Simulation summary

compound  space group  case  functional  shear modulus [GPa]  Young's modulus [GPa]
NiBeB  Pnma  no spin  r2SCAN meta-GGA  93  240